Simulation summary

cubic NiInGe in F$\bar{4}$3m, cubic
functional: PBEsol
resistivity ρ at 300 K: 9.2 uOhm cm

trigonal ZrTa$_2$Mo$_6$ in P$\bar{3}$1m, trigonal
functional: PBEsol
resistivity ρ at 300 K: 7.1 uOhm cm

tetragonal Hf$_4$RhGa in P4/mmm, tetragonal
functional: r2SCAN
resistivity ρ at 300 K: 24.5 uOhm cm

orthorhombic Ni$_2$Si in Pmmn, orthorhombic
functional: r2SCAN
resistivity ρ at 300 K: 11.7 uOhm cm
lab value: Ni2Si (orthorhombic, Pnma): resistivity 25 μΩ cm (approximate)

trigonal Zn$_2$Al$_7$ in P$\bar{3}$1m, trigonal
functional: r2SCAN
remark: doubtful
resistivity ρ at 300 K: 3.6 uOhm cm

Nb2PtAu in I4/mmm
functional: PBEsol
resistivity ρ at 300 K: 13.3 uOhm cm

tetragonal Y$_3$Cu in P4/mmm, tetragonal
functional: PBEsol
resistivity ρ at 300 K: 58.6 uOhm cm

tetragonal Sc$_2$Zr$_2$Ag in I4/mmm, tetragonal
functional: r2SCAN
resistivity ρ at 300 K: 83.0 uOhm cm